[r2SCAN] Ti2NbSi (P4/mmm): optical absorption per unit volume of a small spherical particle in water between 400 and 700 nm = 13 μm²/μm³, optical absorption per unit volume of a small spherical particle in water between 700 and 1350 nm = 4.1 μm²/μm³
[r2SCAN] CuInGa (P4/nmm): optical absorption per unit volume of a small spherical particle in water between 400 and 700 nm = 7.0 μm²/μm³, optical absorption per unit volume of a small spherical particle in water between 700 and 1350 nm = 3.5 μm²/μm³
[r²SCAN+rVV10] monoclinic As2 Bi1 Se3 Y6 (C2/m): optical absorption per unit volume of a small spherical particle in water between 400 and 700 nm = 11 μm²/μm³, optical absorption per unit volume of a small spherical particle in water between 700 and 1350 nm = 21 μm²/μm³
[r2SCAN] cubic Ba1 Ru1 Zn3 (Pm-3m): optical absorption per unit volume of a small spherical particle in water between 400 and 700 nm = 24 μm²/μm³, optical absorption per unit volume of a small spherical particle in water between 700 and 1350 nm = 15 μm²/μm³
[r2SCAN] monoclinic Au6 Hf2 Zr1 (C2/m): optical absorption per unit volume of a small spherical particle in water between 400 and 700 nm = 14 μm²/μm³, optical absorption per unit volume of a small spherical particle in water between 700 and 1350 nm = 5.8 μm²/μm³
[r2SCAN] trigonal Ge2 Nb3 Ru3 Si1 (P31m): optical absorption per unit volume of a small spherical particle in water between 400 and 700 nm = 9.4 μm²/μm³, optical absorption per unit volume of a small spherical particle in water between 700 and 1350 nm = 3.8 μm²/μm³
[r2SCAN] BaCa2Mg2 (P4/mbm): optical absorption per unit volume of a small spherical particle in water between 400 and 700 nm = 39 μm²/μm³, optical absorption per unit volume of a small spherical particle in water between 700 and 1350 nm = 6.9 μm²/μm³
[r2SCAN] orthorhombic Ir1 Ti1 (Cmcm): optical absorption per unit volume of a small spherical particle in water between 400 and 700 nm = 7.8 μm²/μm³, optical absorption per unit volume of a small spherical particle in water between 700 and 1350 nm = 2.5 μm²/μm³
[r2SCAN] monoclinic Ca2 Ga3 Mg1 (Cm): optical absorption per unit volume of a small spherical particle in water between 400 and 700 nm = 13 μm²/μm³, optical absorption per unit volume of a small spherical particle in water between 700 and 1350 nm = 4.2 μm²/μm³
[r2SCAN] monoclinic Ag7 In2 Sn2 (C2/m): optical absorption per unit volume of a small spherical particle in water between 400 and 700 nm = 12 μm²/μm³, optical absorption per unit volume of a small spherical particle in water between 700 and 1350 nm = 2.7 μm²/μm³
[r2SCAN] monoclinic Ca3 Ge2 Ni4 (C2/m): optical absorption per unit volume of a small spherical particle in water between 400 and 700 nm = 24 μm²/μm³, optical absorption per unit volume of a small spherical particle in water between 700 and 1350 nm = 5.5 μm²/μm³
[r2SCAN] orthorhombic Cu2 Ga3 Hf2 Ni1 Zr1 (Amm2): optical absorption per unit volume of a small spherical particle in water between 400 and 700 nm = 13 μm²/μm³, optical absorption per unit volume of a small spherical particle in water between 700 and 1350 nm = 4.8 μm²/μm³